Simulation summary

At the HSE06@PBE level, an atomically thin sheet of 2H-tin(IV) sulfide (4-layer) shows an electron affinity of 4.99 eV. As measured, SnS2 (P-3m1) has an electron affinity of 4.24 eV. At the PBEsol level, Mg2Cd2HgTe5 in R3m shows an elastic constant C13 of 26.86 GPa, an elastic constant C33 of 61.89 GPa, an elastic constant C44 of 11.05 GPa and a Poisson's ratio (Hill average) of 0.352. At the r2SCAN+rVV10 level, an atomically thin sheet of PbSnO2 in #99 (4-layer) (remark: doubtful) shows a work function of 1.74 eV. At the r²SCAN level, a B_Si center (site 2 of 5) in Pb3Si5 in #25 (site fraction 1/20) shows a lattice constant a of 3.971 Å, a lattice constant b of 4.217 Å, a lattice constant c of 12.47 Å, a mean distance from the doped site to its 4 nearest neighbours of 2.229 Å and a change in volume per atom of -2.805 %.